{"formula": "Nb6AlGaC2", "sg": "Amm2", "case": "+2% biaxial strain in the (010) plane", "xc": "DFT-PBEsol", "calculated VBM–CBM gap [eV]": 0.0}
{"formula": "SnGe", "sg": "P63mc", "xc": "DFT-r2SCAN", "longitudinal wave velocity of the polycrystalline aggregate [km/s]": 4.314, "polycrystalline shear wave velocity [km/s]": 2.554, "elastic Debye temperature θD [K]": 274.9}
{"formula": "Co₂NbSb", "sg": "Fm3̄m, cubic", "xc": "DFT-PBEsol", "V/N [Å^3/atom]": 14}
{"formula": "MnP2", "sg": "P6/mmm", "xc": "PET-OMat-S (machine-learned potential)", "remark": "not the ground state", "E_form [eV atom⁻¹]": 0.3}
{"formula": "CoIr₂Ni₃Si₆", "sg": "P4mm, tetragonal", "xc": "vdW-DF2", "V/N [Å^3/atom]": 14}
{"formula": "Fe3CoPtNi7", "sg": "Pmm2", "xc": "DFT-PBEsol", "E_form [eV atom⁻¹]": -0.1}
{"formula": "C₁₈H₁₄O₂Se₂", "sg": "P1̄, triclinic", "case": "on the lattice of C18H14O2S2", "xc": "GW (G0W0@r2SCAN)", "calculated smallest valence-to-conduction band gap at the same k-point [eV]": 2.315}
{"formula": "Si₄Ti₂WZr", "sg": "Pmmm, orthorhombic", "xc": "optB88-vdW", "density of states within about 0.2 eV of the Fermi energy [states/eV per atom]": 0.610}
{"formula": "BrF₃PdTl₂", "sg": "Amm2, orthorhombic", "case": "+4.5% shear strain between [001] and [100]", "xc": "DFT-r2SCAN", "strain energy [meV/atom]": 1.053, "τ_shear [GPa]": 0.338}
{"formula": "S₃SeTiW", "case": "free-standing 2D crystal", "xc": "HSE12s", "remark": "doubtful", "work function φ [eV]": 6.2}
{"formula": "ZrTi3Pt4In2Sb2", "sg": "C2", "case": "on the lattice of ZrTi3Ni4In2Sb2", "xc": "DFT-r2SCAN", "directionally averaged hole effective mass (harmonic mean) [m_0]": 0.854}
{"formula": "Ge₂H₂S₃", "sg": "R3̄, rhombohedral", "case": "+0.75% biaxial strain in the (0001) plane", "xc": "HSE06+D3", "calculated smallest valence-to-conduction band gap at the same k-point [eV]": 3.823, "strain energy [meV/atom]": 0.073, "average in-plane stress (tensile positive) [GPa]": 0.096}